Simulation summary

When Si host + 1 B + 1 Sb − 4 Si (config. 692322) is calculated with PBEsol, the relative energy (starting structure = 0) is -1.26 eV.